| compound | symmetry | functional | electron effective mass m* [m_0] |
|---|---|---|---|
| InCrBr6 | C2 | r2SCAN+U+rVV10 | 10.00 |
| Ag2ZrS3 | C2/m | r2SCAN | 1.60 |
| Rb2Pt3Se4 | Fmmm | r2SCAN+rVV10 | 0.71 |
| CaFeAs2O7 | P21/c | r2SCAN+U | 0.49 |
| C5H10Cl4N3O2P3 | P-1 | r2SCAN+rVV10 | 4.90 |
| SrCmAtO6 | P-31c | r2SCAN | 0.88 |
| K2CaMnCl6 | R-3 | r2SCAN+U+rVV10 | 8.00 |
| Sr3TiNb4O15 | Pc | r2SCAN | 1.20 |
| YAgSe2 | Cm | r2SCAN | 0.26 |
| CsHgMoCl6 | P312 | r2SCAN+U+rVV10 | 1.70 |
| Pa2N3H | C2/m | r2SCAN | 4.90 |
| MnCl2·H2O | Pnma | r2SCAN+U+rVV10 | 2.30 |